{"compound": "clean (0001) facet of Ru", "system": "reaction Hf(NMe2)4 → Hf(NMe2)3* + NMe2* (Hf(NMe2)4 = tetrakis(dimethylamido)hafnium) at a full inhibitor layer of trimethoxy(propyl)silane (bound by Si(nPr)(OMe)3 → SiC6H15O3* + ½ H2; 1.9 per nm²), 1.57 nm² cell, gas at 10 Pa", "method": "transition-state theory on rev-vdW-DF2//r2SCAN+rVV10", "remark": "not checked against measurements; from a constrained structure, not a true saddle; with estimated vibrations", "log10 of the rate constant from the adsorbed state in s⁻¹ at 250 °C": -17.4}
{"compound": "OH-terminated amorphous SiO2 (4.1 OH nm⁻²)", "system": "reaction O-H* + RuO4 → O-RuO3(OH)* at a full inhibitor layer of butylphosphonic acid (bound by BuPO3H2 + OH* → PC4H10O3* + H2O; 3.4 per nm²), less one molecule per cell,, 1.45 nm² cell, gas at 10 Pa", "method": "transition-state theory on HSE06-D3(BJ)//r2SCAN+rVV10", "remark": "not checked against measurements; an unconfirmed saddle; one patch of a glass that a learned potential made; the slab has a lower form; with estimated vibrations", "log10 of the rate constant from the adsorbed state in s⁻¹ at 250 °C": -2.9}
{"compound": "β-Si3N4(0001) with 6.0 OH and 6.0 NH per nm²", "system": "reaction N-H* + Hf(NO3)4 → N-Hf(NO3)3* + HNO3, 1.50 nm² cell, gas at 10 Pa", "method": "transition-state theory on HSE06-D3(BJ)//r2SCAN+rVV10", "remark": "r2SCAN+rVV10 missed its lab check on sticking probabilities; includes a surface proton's move; other bonds change too; the slab has a lower form; with estimated vibrations", "log10 of the rate constant from the adsorbed state in s⁻¹ at 250 °C": -10.5}
{"compound": "OH-terminated amorphous HfO2 (6.7 OH nm⁻²)", "system": "reaction O-H* + Ru(chd)(CO)3 → O-Ru(CO)3(chd·H)* (Ru(chd)(CO)3 = tricarbonyl(1,3-cyclohexadiene)ruthenium), 1.19 nm² cell, gas at 10 Pa", "method": "transition-state theory on optB88-vdW//r2SCAN+rVV10", "remark": "r2SCAN+rVV10 missed its lab check on sticking probabilities; a lower path may exist; one patch of a glass that a learned potential made; with estimated vibrations", "log10 of the rate constant from the adsorbed state in s⁻¹ at 250 °C": -7.9}
{"compound": "OH-terminated amorphous Al2O3 (7.2 OH nm⁻²)", "system": "reaction nPrCOOH → C4H7O2* + H* (nPrCOOH = butanoic acid), 1.11 nm² cell, gas at 10 Pa", "method": "transition-state theory on HSE06-D3(BJ)//r2SCAN+rVV10", "remark": "r2SCAN+rVV10 missed its lab check on sticking probabilities; one patch of a glass that a learned potential made; the slab has a lower form", "log10 of the rate constant from the adsorbed state in s⁻¹ at 250 °C": 13.0}